DFT results

crystal, symmetry, system, method, remark, average electron effective mass [m_e], experiment
orthorhombic H₂TeO₄, "P2₁2₁2₁, orthorhombic", lattice parameters set to H₂SeO₄ values, r2SCAN+D3(BJ), -, 0.57, -
GeSi5N8, I-4, -, GLLB-SC, -, 0.61, -
baddeleyite TiO₂, -, -, PBE, -, 1.85, "TiO2 (anatase, I41/amd): electron mass 1 m_e (smallest effective mass, slightly oxygen-deficient)"
monoclinic InSc₄N₅, "C2/m, monoclinic", (001)-plane biaxial strain: +1%, PBEsol, -, 0.44, -
hexagonal BiLi₃, "P6₃/mmc, hexagonal", "-2.4% [0001] uniaxial strain, lateral dimensions fixed", PBE+D3, -, 0.27, -
BaTiO3, Pm-3m, on the lattice of BaZrO3, GLLB-SC, doubtful, 0.96, "unstrained BaTiO3 (phase not stated): electron mass 10 m_e (smallest effective mass, slightly oxygen-deficient)"
monoclinic PtHfS₄, "P2/m, monoclinic", -, optB88-vdW, "doubtful: the k-points may have missed a band edge, or a crossing of bands", 0.41, -
monoclinic AlBN₂, "Cm, monoclinic", "+1% biaxial strain in (001), no Poisson relaxation", PW91, -, 0.75, -
Pb3HfTi2O9, Cmmm, -, PBEsol, -, 0.71, -
tetragonal CdCsIBr₂, "P4/mmm, tetragonal", -, r2SCAN+D3(BJ), -, 0.16, -
monoclinic Al₂Ga₂InAs₅, "Cm, monoclinic", -, PBE, -, 0.04, -
orthorhombic TiHfPb₂O₆, "Amm2, orthorhombic", -, r2SCAN+rVV10, doubtful, 1.22, -
tetragonal Sn₃ZnO₄, "I4mm, tetragonal", "ε_[001] = +2%, uniaxial", PBE+U+D3(BJ)-ATM, -, 0.37, -
orthorhombic HfZrO₄, "Pmmn, orthorhombic", lattice parameters set to ZrTiO₄ values, r2SCAN, -, 1.06, -
trigonal Al₈P₂As₃Sb₃, "P3m1, trigonal", "ε_[0001] = +2.4%, uniaxial", PBE, doubtful: the gap is so narrow that the bands may be inverted, 0.20, -
triclinic TiSi₂GeO₈, "P1̄, triclinic", -, PBEsol, doubtful, 1.96, -
tetragonal PbMgO₂, "P4mm, tetragonal", -, rev-vdW-DF2, -, 0.57, -
monoclinic GeSi₂N₄, "Pm, monoclinic", -, PBE, -, 0.40, -
Ag3VO4, P-1, +3% biaxial strain in the (001) plane, PBEsol, doubtful: it relaxed to a cell whose proportions differ from the given one's by over 8%, 1.29, -
rhombohedral HgK₄P₂, "R3̄m, rhombohedral", -, r2SCAN, -, 0.31, -
rhombohedral AlBiO₃, "R3m, rhombohedral", (0001)-plane biaxial strain: +0.5%, revPBE, -, 0.31, -
tetragonal YSi₂NbO₈, "I4̄m2, tetragonal", -, RPBE, -, 2.33, -
trigonal GaIn₃Se₃S, "P3m1, trigonal", (0001)-plane biaxial strain: -1%, GLLB-SC, -, 0.13, -
trigonal W₂S₃Te, "P3m1, trigonal", -, rev-vdW-DF2, -, 0.45, -